Al3Pt2 (space group P-3m1), Ta-on-Al substitution (Ta_Al) (6-fold site), substituted fraction x = 1/18
functional: HSE06
substitution energy: 2.36 eV

Ir2PdGa3 (space group P4/mmm), (101) surface, 14.0 Å film
functional: r2SCAN
density of states within about 0.2 eV of the Fermi level: 0.315 states/eV per atom

Co6TiSi5 (space group P2/m), neutral Si vacancy (V_Si) (8-fold site), 48-atom simulation cell
functional: HSE06
remark: doubtful
net spin moment of the cell: 22.09 μB

MgO (magnesium monoxide) (space group P3m1), N-on-O substitution (N_O) (site 4 of 6), substituted fraction x = 1/24
functional: HSE06
remark: doubtful
calculated widest gap near the Fermi level: 2.334 eV
observed: undoped MgO (Fm-3m): band gap = 7.8 eV (direct)

VTi3 (space group Cmcm)
functional: HSE06
remark: doubtful: it includes the strain energy of another functional's geometry
energy of formation: 0.06 eV/atom

MoBaO3 (space group P6_3/mmc), neutral Ba vacancy (V_Ba) (site 1 of 2), 40-atom host supercell, chemical potentials taken from the elemental phases
functional: r2SCAN
defect formation energy: 5.00 eV

Ag3Au2La4 (space group P-3m1), (10-10) slab, film thickness 8.8 Å
functional: BLYP
density of states within about 0.2 eV of the Fermi level: 0.915 states/eV per atom

Mn2FeGa (space group F-43m), (110) surface, 8.0 Å film
functional: rev-vdW-DF2
remark: doubtful
density of states within about 0.2 eV of the Fermi level: 1.200 states/eV per atom
spin polarisation near the Fermi level: 16.23 %
largest spin moment on one atom: 2.773 μB

AuPd14Zr (space group P4/mmm), neutral Pd vacancy (V_Pd) (site 1 of 5), 32-atom host supercell, chemical potentials taken from the elemental phases
functional: r2SCAN+SOC
remark: doubtful: it includes the strain energy of another functional's geometry
defect formation energy: 1.71 eV

Sr2SbBr (space group R-3m), Te-on-Sb substitution (Te_Sb), substituted fraction x = 1/7
functional: PBEsol
remark: doubtful
substitution energy: -0.97 eV

FeRuPd6Ni4 (space group C2/m)
functional: SevenNet-l3i5 (machine-learned potential)
bulk modulus: 171 GPa

NiY2P (space group Amm2), (110) slab, film thickness 8.3 Å
functional: r2SCAN
mean distance to the nearest neighbour: 2.620 Å
distance between the film's outermost nuclei: 6.735 Å
shortest distance between two atoms: 2.432 Å

Cr5Rh (space group P4/mmm), (110) surface, 8.0 Å film
functional: r2SCAN
remark: doubtful
work function: 4.16 eV

SnAg2BeSe4 (space group I-42m), B-on-Be substitution (B_Be), substituted fraction x = 1/4
functional: r2SCAN
lattice constant a: 5.592 Å
lattice constant c: 12.49 Å
mean distance from the doped site to its 4 nearest neighbours: 2.077 Å
change in volume per atom: -0.225 %

Ti3Mo (space group Imma), (110) surface, 4.5 Å film
functional: r2SCAN
work function: 4.38 eV

NiCoRu2 (space group P-6m2), (11-20) slab, film thickness 6.5 Å
functional: PBEsol
net moment: 0.40 μB/atom

HfNb2VN4 (space group P3m1), neutral Hf-on-Nb antisite (site 1 of 2), 32-atom cell
functional: LDA
density of states within about 0.4 eV of the Fermi level: 0.349 states/eV per atom

MgB2C2 (space group Pnnm)
functional: r2SCAN+D3(BJ)
calculated band gap: 1.53 eV

Ga2Al3As4Sb (space group Imm2), neutral Al vacancy (site 1 of 3), 30-atom cell, from the pure elements
functional: r2SCAN+SOC
remark: doubtful: it includes the strain energy of another functional's geometry
defect formation energy: 4.28 eV

SnPdBa (space group P2_13), (110) slab, film thickness 10.0 Å
functional: AM05
density of states within about 0.2 eV of the Fermi level: 0.443 states/eV per atom

Si3Ge2Sn (space group I-4m2), neutral Si vacancy (V_Si) (next to 2 Ge and 2 Si), 30-atom host supercell, chemical potentials taken from the elemental phases
functional: PET-MAD-S 1.6 (machine-learned potential)
remark: doubtful: a label or description may not fit the structure that was computed
defect formation energy: 1.29 eV

A15 triniobium aluminide (space group Pm-3n), Sb-on-Al substitution (Sb_Al), substituted fraction x = 1/8
functional: HSE06
density of states within about 0.4 eV of the Fermi level: 0.913 states/eV per atom

Ir5Cr, film with its surfaces parallel to the (10-10) planes, thickness ≈ 12 Å, indexed as {11-20} in the underlying hexagonal cell
functional: HSE12s
calculated band gap: 0.00 eV

AlFe2Ta (space group P4/mmm), neutral Ta on the Al site (Ta_Al), 32-atom host supercell, chemical potentials taken from the elemental phases
functional: PET-OMat-S (machine-learned potential)
defect formation energy: 0.75 eV

CuSiO3 (space group Pmma), Nb substituting for Si, 12.5% Nb
functional: r2SCAN+rVV10
remark: not the ground state
lattice constant a: 8.272 Å
lattice constant b: 2.885 Å
lattice constant c: 4.765 Å
mean distance from the doped site to its 4 nearest neighbours: 1.861 Å
change in volume per atom: 1.497 %

MnCaOS (space group Cmc2_1), (100) slab, film thickness 5.6 Å
functional: r2SCAN
remark: not the ground state
surface energy: 0.91 J/m2

Ga2InAl3Rb4 (space group Imm2)
functional: HSE06
mean distance from Ga to its 4 nearest neighbours: 2.820 Å

Al4Cu5Co (space group C2/m)
functional: WC
density of states within about 0.4 eV of the Fermi level: 0.504 states/eV per atom
spin polarisation near the Fermi level: -32.20 %
largest spin moment on one atom: 0.975 μB

Pd5Te (space group Cmmm), (100) surface, 8.1 Å film
functional: LDA
remark: doubtful: it includes the strain energy of another functional's geometry
surface energy: 1.68 J/m2

Lu5Si3 (space group P6_3/mcm)
functional: r2SCAN
density of states within about 0.4 eV of the Fermi level: 0.469 states/eV per atom

KCrO2 (space group C2/m)
functional: LDA+U
largest spin moment on one atom: 2.840 μB

PtPd3Se8 (space group R-3)
functional: LDA+SOC
remark: doubtful: it includes the strain energy of another functional's geometry
energy of mixing from PdSe2 and PtSe2 in the Pbca structure: -1.702 meV/atom